First-principles data

PET-OMAD-S (machine-learned potential) run on Al₄NP₂As [Pm, No. 6], lattice fixed to that of Ga₄NP₂As finished: shear modulus (VRH average) = 48.60 GPa, polycrystalline Young's modulus (Hill) = 123.1 GPa, VRH Poisson's ratio = 0.267, polycrystalline longitudinal elastic wave velocity v_l = 7.184 km/s, shear sound speed (polycrystalline) = 4.052 km/s, elastic-constant Debye temperature T_D = 510.6 K
PET-OMat-S (machine-learned potential) run on LuCo [Pm-3m, No. 221] finished: shear modulus (VRH average) = 50.28 GPa, polycrystalline Young's modulus (Hill) = 129.0 GPa, energy difference ΔE with respect to the Cmcm phase = 8.52 meV/atom, VRH Poisson's ratio = 0.283, polycrystalline longitudinal elastic wave velocity v_l = 3.844 km/s, shear sound speed (polycrystalline) = 2.114 km/s